Simulation summary

HSE06 predicts that orthorhombic ordered Si0.5Sn0.25Ge0.25 [Pmm2] has a calculated largest E_g near the Fermi energy of 0.806 eV and a calculated ε(lowest unoccupied) − ε(highest occupied) of 0.806 eV.

LDA gives a sheet of HfSeTe [P3m1] (3 layers) (remark: doubtful) a vacuum work function of 5.1 eV.

PBEsol predicts that the point defect V_O (q = 0) (next to 1 Mg and 3 Zn) in trigonal ordered Mg0.25Cd0.25Zn0.5O [P3m1] (32-atom supercell, referenced to the pure elements) has a formation energy E_f of 4.5 eV.

PBEsol predicts that tetragonal TiHfCN [I-4m2] has a density of states N(E) averaged over approximately E_F ± 0.4 eV of 0.280 states/eV per atom.